ZnO(0001) (wurtzite, hydroxylated, 5.6 bridging OH/nm²), surface Zn atom (bonded to 4 O; 1.3 Å below the adsorbate-free surface's top heavy atom; one of 2 alike) beside the adsorbed product of the step O-ZnMe* + H2O → O-Zn(OH)* + CH4 (earlier: ZnMe2 binds at O-H and loses Me as CH4), coverage = 0.92/nm2
functional: r2SCAN ΔSCF on r2SCAN+rVV10 geometries
remark: its lab check passed, but had no case like this; the slab has an unscreened polarization field; the product may have lower forms
final-state (screening) part of the Zn 2p3/2 shift (relative to the substrate's own line): 0.02 eV